3C-SiC [F-43m], Cu on Si's site, 3C polytype, charge -2, spin 1/2, about C1 symmetry, nucleus: Si with 4 C at 1.83 to 1.91 Å, 3.05 Å from the atom with the most spin | PBEsol on HSE06 geometries (remark: the isotropic part lacks core polarization) | isotropic part of the ²⁹Si hyperfine tensor 3.43 MHz | anisotropic ²⁹Si hyperfine constant b (A∥ = a + 2b) -0.66 MHz
beta-Si3N4 [No. 176], Tc_Si, charge +1, spin 1, about Cs symmetry, nucleus: Si with 4 N at 1.71 to 1.75 Å, 3.13 Å from the atom with the most spin | HSE06 (remark: the isotropic part lacks core polarization) | isotropic part of the ²⁹Si hyperfine tensor -6.67 MHz | anisotropic ²⁹Si hyperfine constant b (A∥ = a + 2b) -1.11 MHz
diamond cubic Si [No. 227], S_Si–Ga_Si pair, charge 0, spin 1/2, about C3v symmetry, nucleus: Si with 4 Si at 2.36 Å, 5.88 Å from the atom with the most spin, mean of 3 alike | PBEsol on HSE06 geometries (remark: probably depends on the cell's size; the isotropic part lacks core polarization) | isotropic part of the ²⁹Si hyperfine tensor -18.2 MHz | anisotropic ²⁹Si hyperfine constant b (A∥ = a + 2b) -0.26 MHz